When the (Cu_Ga + S_As) complex in zinc-blende GaAs in F-43m is calculated with HSE, the E_bind (Fermi level at the valence band maximum, positive if bound) is 0.52 eV, the E_bind (Fermi level in the middle of the gap, positive if bound) is 0.96 eV, the E_bind (Fermi level at the conduction band minimum, positive if bound) is 0.96 eV and the E_bind (neutral defects, positive if bound) is 1.87 eV.